DFT results

Task: estimate the GAM result for BaPbTiSnO6 (Pmmm) (remark: doubtful).
Answer: harmonic average of the effective mass of holes over crystal directions 1.726 m0

Q: What does HSE06+D3(BJ) give for neutral tellurium on the hafnium site (3-fold site) in Hf$_3$S$_4$Te$_2$ (P$\bar{3}$m1) (36-atom cell)?
A: The DOS near E$_F$ (about ±0.4 eV) is 0.107 states/eV per atom.

Q: What does r²SCAN give for the (001) surface of Cu$_6$Pt$_5$Zn (Immm) (11.4 Å film)?
A: The E$_{vac}$ − E$_F$ is 5.15 eV.

Q: What does HSE give for O$_6$PbSnSr$_2$ (P2$_1$/c)?
A: The ΔH$_f$ is -1.98 eV/atom.

Q: What does HSE give for a film with its surfaces parallel to the (110) planes of Ga$_3$RhSc$_4$ (about 9 Å thick)?
A: The E$_{vac}$ − E$_F$ is 3.88 eV.

Task: estimate the r²SCAN+SOC result for titanium at the zirconium position in HfIr$_6$Zr (P4/mmm) (1 in 4).
Answer: DOS near E$_F$ (about ±0.4 eV) 0.689 states/eV per atom

Q: What does optB88-vdW give for IrRuScZr (F$\bar{4}$3m)?
A: The DOS near E$_F$ (about ±0.2 eV) is 0.292 states/eV per atom, the isotropic shear modulus μ (Hill approximation) is 77.33 GPa, the VRH Young's modulus is 202.9 GPa, the elastic stiffness c11 is 289.3 GPa, the elastic stiffness c12 is 125.5 GPa and the elastic stiffness c44 is 74.44 GPa.

Q: What does GW (G0W0@r²SCAN) give for a neutral missing oxygen atom (site 5 of 8) in Cd$_4$GeO$_{16}$Sn$_5$ (P$\bar{1}$) (26-atom cell)?
A: The calculated maximum gap around the Fermi energy is 2.209 eV and the calculated gap between the highest occupied and lowest unoccupied levels is 2.209 eV.

Task: estimate the r²SCAN result for a neutral missing cobalt atom in Co$_4$HfY (F$\bar{4}$3m) (24-atom cell) (remark: doubtful: two programs disagree under PBEsol).
Answer: net μ$_{spin}$ per cell 14.44 Bohr magnetons

Task: estimate the MACE-MPA-0 (machine-learned potential) result for BCo$_2$Fe (Pnma).
Answer: V/N 9.6 Å³/atom

Q: What does LDA give for AlTi$_2$Zn (P4/mmm)?
A: The DOS near E$_F$ (about ±0.4 eV) is 0.940 states/eV per atom.

Q: What does vdW-DF2 give for the (11-20) surface of SrGa5 (P6/mmm) (11.4 Å film)?
A: The calculated electronic band gap is 0.00 eV.

Task: estimate the PET-OMat-S (machine-learned potential) result for Ag4TeSe5 (I4/m).
Answer: V/N 22.4 Å³/atom

Q: What does HSE give for a neutral missing titanium atom in B$_2$RuTi$_2$ (P4/mbm) (30-atom cell)?
A: The DOS near E$_F$ (about ±0.4 eV) is 0.227 states/eV per atom.

Q: What does HSE give for the (100) surface of GeTa$_2$ (Pnma) (13.6 Å film)?
A: The calculated electronic band gap is 0.00 eV.
Experimentally, bulk GeTa2 (phase not stated) has a band gap of 0 eV (a metal, no gap).

Q: What does HSE give for nickel at the magnesium position in B1 MgO (1 in 27)?
A: The calculated maximum gap around the Fermi energy is 5.569 eV, the calculated gap between the highest occupied and lowest unoccupied levels is 5.569 eV, the net μ$_{spin}$ per cell is 2 Bohr magnetons and the maximum site-projected spin moment is 1.699 Bohr magnetons.
Experimentally, undoped MgO (rock-salt, Fm-3m) has a band gap of 7.8 eV (approximate).